We ran r2SCAN+U on BaZnO2 [P3121] and found that its ρ is 5.80 g cm⁻³ and its ΔE vs. competing phases is -11 meV atom⁻¹.
We ran r2SCAN on InNiLaH2 [Amm2] and found that its magnetic moment is 0.0 Bohr magnetons per atom.
We ran r2SCAN+rVV10 on LiV7NH3Se14 [P1] and found that its volume per atom is 24 A^3/atom.
When CdAg4Ge2S7 [Cc] is calculated with r2SCAN, the ρ is 4.78 g cm⁻³, the ΔE vs. competing phases is 4 meV atom⁻¹ and the atomization energy per atom is 3.31 eV/atom.
We ran r2SCAN+rVV10 on ErCsS2 [P63/mmc] and found that its bulk elastic modulus is 49 GPa.
We ran HSE06 on Li2KCs2SiSe2 [P-42m] and found that its calculated bandgap energy is 2.1 eV.
When W9CsN12 [P-62m] is calculated with r2SCAN, the magnetic moment is 0.0 Bohr magnetons per atom.
When TaTi2CN2 [Pmmn] is calculated with r2SCAN, the magnetic moment is 0.0 Bohr magnetons per atom.